DFT results

Task: estimate the PBE0@PBE result for Al₂GaInN₄ in Pm, no. 6.
Answer: calculated bandgap energy 3.20 eV

Task: estimate the HSE06@PBE result for a 2D sheet of BiSbS₃.
Answer: calculated bandgap energy 1.40 eV

Q: What does GGA-PBE give for Li2ZnCdP2 in P-4m2 (-2% uniaxial strain along [100])?
A: The calculated bandgap energy is 0.93 eV.

Q: What does HSE06@PBE give for AlGa₂As₃ in P6₃mc, no. 186?
A: The calculated bandgap energy is 1.23 eV.